Simulation summary

a-InGaZnO (In:Ga:Zn = 1:3:2), undefected; HSE06 on r²SCAN geometries (remark: such values missed their lab check, which had only other elements; a learned potential made the glass); mean size of the quadrupole coupling C_Q of ¹¹⁵In (mean over 6 quenched samples): 220 MHz; mean size of the quadrupole coupling C_Q of ¹¹⁵In (lowest of 6 quenched samples): 186 MHz; mean size of the quadrupole coupling C_Q of ¹¹⁵In (highest of 6 quenched samples): 265 MHz; scatter (1σ) of the mean size of the quadrupole coupling C_Q of ¹¹⁵In (over 6 quenched samples): 27 MHz
shorted capacitor of monoclinic (P21/c) Hf0.5Zr0.5O2 (001) between Ti-ended TiN(111) electrodes, 8 cation planes thick, ordered alloy, clamped to the polar phase's lattice, twofold axis a along the polar phase's long axis, rock-salt TiN strained to fit the film, abrupt single-domain model; PBEsol with a finer k-mesh on r²SCAN+rVV10 geometries (remark: not checked against measurements; the reference film became distorted at an interface); energy relative to the same capacitor with a polar film: 0 meV per formula unit